DFT results

HISS run on cubic HfPtNi4 [F-43m], Au incorporated on the Pt sublattice (Au(Pt)), site fraction 1/4 finished: electronic DOS in a window of about ±0.4 eV centered on the Fermi energy = 0.502 states/eV per atom
PBEsol+D3 run on orthorhombic AuGaTe2 [Ibam], 2D form, 1 monolayer finished: direction-averaged hole mass mh (harmonic mean) = 0.246 m0
r2SCAN run on tetragonal Ta4Mn [I4/m], (101) slab, d_slab = 8.6 Å finished: theoretical energy gap = 0.00 eV
r2SCAN run on monoclinic Fe3CoPd4 [C2/m], neutral antisite Pd on the Co sublattice (Pd(Co)), supercell of 32 atoms finished: electronic DOS in a window of about ±0.4 eV centered on the Fermi energy = 0.596 states/eV per atom, DOS spin polarization near EF = -58.09 %, total spin moment per cell = 50.4 μB, maximum local spin moment = 3.375 μB
PBEsol run on CaMgYZn, (110) slab, around 10 Å in thickness finished: E_vac − EF = 3.21 eV
N12 run on germanium phosphide, Se incorporated on the P sublattice (Se(P)) in a sheet, site fraction 1/24 (remark: doubtful) finished: E_vac − EF = 4.10 eV
r2SCAN run on orthorhombic Ag5SbS4 [Cmc21], Cd incorporated on the Sb sublattice (Cd(Sb)), site fraction 1/4 finished: cell length a = 7.781 Å, unit cell dimension b = 12.64 Å, c-axis lattice parameter = 8.660 Å, ⟨d⟩ from the doped site to its 3 NNs = 2.456 Å, volumetric strain based on volume per atom = 0.255 %
r2SCAN+rVV10 run on tetragonal TaNi4Al5 [P4/mmm], (110) slab, d_slab = 6.0 Å finished: E_vac − EF = 4.73 eV
HSE06 run on tetragonal ordered AlP0.25As0.5Sb0.25 [I-42m] finished: formation enthalpy = -0.55 eV/atom
MS0 run on hexagonal plutonium trichloride [P63/m], (0001) slab, d_slab = 8.3 Å (remark: doubtful) finished: electronic DOS in a window of about ±0.2 eV centered on the Fermi energy = 1.753 states/eV per atom, DOS spin polarization near EF = 100 %
PBEsol run on CaLaO4 [Cm] finished: electronic DOS in a window of about ±0.2 eV centered on the Fermi energy = 0.995 states/eV per atom
r2SCAN+rVV10 run on trigonal Mo3VSeTe7 [P3m1], neutral antisite vanadium on the Te sublattice (site 5 of 7), supercell of 36 atoms (remark: doubtful) finished: mean outward displacement of first-shell atoms from the defect site = 0.356 Å, maximum change in position of a host atom = 0.462 Å
vdW-DF2 run on triclinic ordered Ba2VSe2.5S1.5 [P1] finished: theoretical energy gap = 0.00 eV
HSE06 run on rock-salt CaO [Fm-3m], Br substituting for O, 1 in 16 finished: theoretical max. energy gap near EF = 5.020 eV, theoretical energy of the lowest unoccupied state relative to the highest occupied state = 0.000 eV [measured: undoped CaO (Fm-3m): band gap = 7.0 eV]
r2SCAN run on tetragonal Sc3Ir2Ni [P4/mmm], (101) slab, d_slab = 12.0 Å finished: electronic DOS in a window of about ±0.2 eV centered on the Fermi energy = 0.408 states/eV per atom
GAM run on NiCuGa4 [Fmmm], Au substituting for Ni, 1 in 4 finished: electronic DOS in a window of about ±0.4 eV centered on the Fermi energy = 0.406 states/eV per atom